Simulation summary

Pb₅SSeTe₃ (space group R3m, No. 160) by r2SCANh -> theoretical band gap 1.31 eV
BeMgCd2Te2Se2 (space group Cmm2) by MACE-MPA-0 (machine-learned potential) -> volume 28.7 Å³/atom
Ru2Rh4In5Ga (space group I4mm) by DFT (r2SCAN) -> density of states within about 0.4 eV of the Fermi level 0.377 states/eV per atom, highest zone-centre vibration of the computed cell 232.6 cm⁻¹, energy of mixing from RuRh2Ga3 and RuRh2In3 in the P4/mmm structure 22.36 meV/atom
Mg3Cd3Se5Te (space group P3m1), -2.4% uniaxial strain along [0001] by DFT (r2SCAN) -> energy relative to the unstrained cell 2.807 meV/atom, uniaxial stress, positive in tension -1.272 GPa
Na2InGaS4 (space group I-42m) by DFT (r2SCAN) -> volume 24.8 Å³/atom
AgSr₂Zn (space group P4/mmm, No. 123) by DFT (r2SCAN) -> phonon-limited resistivity at 300 K 25.1 μΩ cm
MgCd2SeSTe (space group Cm) by vdW-DF2 (remark: doubtful) -> hole mass (harmonic mean over directions) 0.249 m_e
zinc-blende ZnSe (space group F-43m), -3% uniaxial strain along [111] by PBEsol+U -> energy relative to the unstrained cell 6.723 meV/atom, uniaxial stress, positive in tension -2.864 GPa
Cd₂MgSe₂Te (space group P3m1, No. 156) by DFT (PBEsol) (remark: without LO-TO splitting) -> highest zone-center phonon frequency 301 cm-1
CdInRh (space group Imma, No. 74) by DFT (r2SCAN) -> volume 20.9 Å³/atom
MgGa3 (space group P4/mmm) by rSCAN -> theoretical band gap 0.00 eV
HfO₆SiZn₂ (space group R3, No. 146) by SevenNet-l3i5+D3(BJ) (machine-learned potential) -> volume 10.1 Å³/atom
BrCs₂I₄OTa (space group I4mm, No. 107) by r2SCAN0 -> theoretical smallest direct gap 3.070 eV
GaGeO₃ (space group P-31m, No. 162) by DFT (PBEsol) (remark: without LO-TO splitting) -> highest zone-center phonon frequency 765 cm-1
AlNaSSe₂ (space group Cm, No. 8) by SG4 (remark: doubtful: the gap is so narrow that the bands may be crossed or inverted) -> theoretical band gap 0.14 eV
CCo₂RuSc (space group P4/mmm, No. 123), +2% (001) biaxial strain by DFT (r2SCAN) -> lattice constant a 3.914 Å, lattice constant c 3.991 Å, density 7.494 g/cm³, mean distance to the nearest neighbour 2.127 Å, shortest distance from Ru to its first shell of neighbours 1.996 Å, longest distance from Ru to its first shell of neighbours 1.996 Å
Mo₂PtTi (space group Ama2, No. 40) by DFT (PBEsol) (remark: doubtful) -> electron-phonon coupling constant λ 1.107, electrons' mean free path at 300 K 1.200 nm
CdHg₅S₂Te₄ (space group P3m1, No. 156) by Stillinger-Weber (force field) (remark: without LO-TO splitting) -> highest zone-center phonon frequency 320 cm-1
AuCuPd₂Sc₂ (space group Amm2, No. 38), constrained to the Sc₂Pd₂AgAu lattice by hybrid DFT (HSE06) -> density of states within about 0.2 eV of the Fermi level 0.486 states/eV per atom
InSb₂ScSe₂Te₄ (space group Pm, No. 6) by r2SCAN+D3(BJ) (remark: without LO-TO splitting) -> highest zone-center phonon frequency 234 cm-1
Ga₂InN₄Sc (space group I-4, No. 82) by DFT (r2SCAN) -> volume 13.1 Å³/atom
dititanium trisulfide (Ti₂S₃) (space group Immm, No. 71) by DFT (LDA) -> density of states within about 0.4 eV of the Fermi level 0.542 states/eV per atom
AlInN₄Sc₂ (space group P3m1, No. 156) by DFT (r2SCAN) -> hole mass (harmonic mean over directions) 0.632 m_e
AgLaSi (space group I4₁md, No. 109), +2.4% (001) biaxial strain by hybrid DFT (HSE06) -> volume 24.5 Å³/atom
FePt2 (space group Immm) by PBEsol+DMFT -> largest lasting moment of a d shell in the paramagnet 2.695 μB, largest instantaneous moment of a d shell 2.897 μB
AuNiZn₄ (space group P4/mmm, No. 123) by hybrid DFT (HSE06) -> formation energy -0.19 eV/atom
Hf₃Sn (space group P6₃/mmc, No. 194) by v2-sregTM -> density of states within about 0.2 eV of the Fermi level 0.743 states/eV per atom
Al₃InMn₂ (space group Fmmm, No. 69) by DFT (r2SCAN) -> density of states within about 0.4 eV of the Fermi level 0.494 states/eV per atom, spin polarisation near the Fermi level -31.56 %, highest zone-centre vibration of the computed cell 365.0 cm⁻¹, largest spin moment on one atom 2.602 μB, energy of mixing from MnAl2 and MnIn2 in the P4/mmm structure 62.19 meV/atom
Al₂In₂NP₃ (space group Amm2, No. 38), -4.5% (001) biaxial strain by hybrid DFT (HSE06) -> energy relative to the unstrained cell 32.77 meV/atom, mean in-plane stress, positive in tension -5.912 GPa
GaNiO₃ (space group P6₃/mmc, No. 194) by hybrid DFT (HSE06) (remark: without LO-TO splitting) -> highest zone-center phonon frequency 724 cm-1
AgAlTa (space group P4/nmm, No. 129) by BLYP -> density of states within about 0.2 eV of the Fermi level 0.495 states/eV per atom
LaMnO₆Sb (space group P312, No. 149), -2% (10-10) biaxial strain by mBJ -> net magnetic moment 0.33 μB/atom